Simulation summary

harmonic transition-state theory on r2SCAN+rVV10//rev-vdW-DF2 predicts that Br–H bond scission in adsorbed HBr on Mo(110) with a Br precoverage of 6.2 × 10^14 cm⁻² (1.12 nm² cell) (remark: the same calculation in rev-vdW-DF2 missed its lab check on clean surfaces' barriers; the saddle is mainly another motion than the bond's breaking) has a log10 of the forward rate constant in s⁻¹ at 200 °C of 13.0, a log10 of the forward rate constant in s⁻¹ at 300 °C of 13.1, a log10 of the forward rate constant in s⁻¹ at 400 °C of 13.1 and a log10 of the reverse rate constant in s⁻¹ at 300 °C, per site at unit coverages of -7.4.
harmonic transition-state theory on RPBE//rev-vdW-DF2 predicts that the formation of cyclo[CH2CH2CH2CH2CH2CH]* and H* from cyclo[CH2CH2CH2CH2CH2CH2]* on the Si termination of tetragonal MoSi2(112) (remark: the reactant is unbound in this method, so this means little) has a log10 of the forward rate constant in s⁻¹ at 200 °C of -1.6, a log10 of the forward rate constant in s⁻¹ at 300 °C of 0.8 and a log10 of the forward rate constant in s⁻¹ at 400 °C of 2.5.
harmonic transition-state theory on r2SCAN+rVV10//rev-vdW-DF2 gives the reaction CCCCC* → CCC* + C2* on Si-terminated MnP-type RhSi(011) (axes b < a < c) (remark: the same calculation in rev-vdW-DF2 missed its lab check on barriers; a much lower path may exist) a log10 of the forward rate constant in s⁻¹ at 200 °C of -8.7, a log10 of the forward rate constant in s⁻¹ at 300 °C of -4.9, a log10 of the forward rate constant in s⁻¹ at 400 °C of -2.3 and a log10 of the reverse rate constant in s⁻¹ at 300 °C, per site at unit coverages of 1.6.
harmonic transition-state theory on RPBE//rev-vdW-DF2 predicts that CHCHCCHCH* → CHCHCCH* + CH* on Cu(111) has a log10 of the forward rate constant in s⁻¹ at 200 °C of -8.5, a log10 of the forward rate constant in s⁻¹ at 300 °C of -4.7, a log10 of the forward rate constant in s⁻¹ at 400 °C of -2.0 and a log10 of the reverse rate constant in s⁻¹ at 300 °C, per site at unit coverages of 7.3.